| crystal | symmetry | system | method | remark | result |
|---|---|---|---|---|---|
| ScHfAg intermetallic | No. 62 | - | r2SCAN+SOC | - | calculated band gap 0.00 eV |
| Ti3HfCN3 | No. 221 | neutral N_i, 32-atom cell | BEEF-vdW | - | density of states within about 0.4 eV of the Fermi level 0.373 states/eV per atom |
| Zr2PtPdGa2 intermetallic | No. 187 | (11-20) face, 11.2 Å film | DFT-HSE06 | - | calculated band gap 0.00 eV |
| CaPtSb | Pnma | As substituting for Sb, 12.5% As | DFT-PBEsol | - | density of states within about 0.4 eV of the Fermi level 0.386 states/eV per atom |
| In2AlSb3 (indium aluminum antimonide) | No. 36 | (010) face, 9.1 Å film | HISS | - | work function 4.47 eV |
| Zr8ZnN4 (zirconium zinc nitride) | No. 2 | neutral V_N, 26-atom cell | DFT-PBEsol | doubtful: it relaxed to a cell whose proportions differ from the given one's by over 8% | density of states within about 0.4 eV of the Fermi level 0.686 states/eV per atom |
| Y6C2N | No. 12 | neutral V_C, 36-atom cell, from the pure elements | DFT-PBEsol | - | formation energy 1.50 eV |
| ZrNbSe4 | P2/m | sheet, 1 layer | DFT (LDA) | doubtful | work function 5.33 eV |